[DFT (PBEsol)] NbTaSc2Ge2 (P-4m2): lowest zone-center optical phonon frequency (negative if imaginary) = 123.8 cm^-1
[N12-SX] SbTe3 (P4/mmm) (remark: doubtful): N(E) within ~0.2 eV of E_F = 0.436 states/eV per atom, average Fermi velocity = 14.50 10⁵ m/s
[DFT-LDA] AlTi4C2S (P-6m2): average volume per atom = 12.6 A^3/atom
[DFT (PBEsol)] MnCeSi (P4/nmm): N(E) within ~0.4 eV of E_F = 1.977 states/eV per atom
[optB86b-vdW] NbTaZr2Ge2 (P-4m2): N(E) within ~0.2 eV of E_F = 0.412 states/eV per atom
[DFT (PBEsol)] LaTi2In3 (P4/mmm): N(E) within ~0.2 eV of E_F = 1.112 states/eV per atom, electron spin polarization in an energy window around E_F = -17.82 %, maximum local spin moment = 0.245 μB
[HSE06 hybrid DFT] Ge4Si3C (P3m1) (remark: without LO-TO splitting): highest optical phonon frequency at Γ = 644 cm^-1
[PET-OMat-S (machine-learned potential)] InCu2Sr2Si (P4mm): K_0 = 40 GPa
[DFT (PBEsol)] SrLaZn2Ga2 (P-3m1): K_0 = 50 GPa
[HSE06 hybrid DFT] CoRuZrSi2 (I-4m2): N(E) within ~0.2 eV of E_F = 0.335 states/eV per atom
[DFT (PBEsol)] AlGa4In2Sb7 (Imm2): enthalpy of formation = -0.09 eV per atom
[DFT (PBEsol)] HgLiKSe2 (I-4m2): enthalpy of formation = -0.87 eV per atom
[MS-B86bl] YLa3S4 (Cmmm) (remark: doubtful: it includes the strain energy of another functional's geometry): enthalpy of formation = -2.11 eV per atom
[MACE-MPA-0 (machine-learned potential)] TiNa2TeO6 (R3), -2.4% biaxial strain in the (0001) plane: average volume per atom = 12.4 A^3/atom
[DFT (PBEsol)] BiLaNa2Te2S2 (P2/m) (remark: doubtful): average electron effective mass = 0.22 m₀
[HSE06 hybrid DFT] VTiN (P4/mmm), on the lattice of TiTaN: theoretical E_gap = 0.00 eV
[r2SCAN meta-GGA] AlRu (P2/m): N(E) within ~0.2 eV of E_F = 0.492 states/eV per atom, free-carrier plasma energy averaged over all directions = 3.631 eV, orientationally averaged ρλ figure of merit = 16.16 10⁻¹⁶ Ω m²
[r2SCAN+D4] LaKTe2 (R-3m) (remark: without LO-TO splitting): highest optical phonon frequency at Γ = 149 cm^-1
[optB88-vdW] BaO3 (Aea2), at 5 GPa (remark: without LO-TO splitting): highest optical phonon frequency at Γ = 859 cm^-1
[r2SCANh] SrLi4P2 (R-3m): theoretical E_gap = 1.83 eV
[SCAN0] TlCs2Cl3 (Immm), -1.5% biaxial strain in the (001) plane: theoretical direct band gap = 6.043 eV
[rMS-RPBEl] beta-MgAgSb (P4/nmm): enthalpy of formation = -0.25 eV per atom
[optB88-vdW] AlBNAs (Amm2): average volume per atom = 16.5 A^3/atom
[MACE-MPA-0 (machine-learned potential)] Y3IrNi2 (P4/mmm): enthalpy of formation = -0.52 eV per atom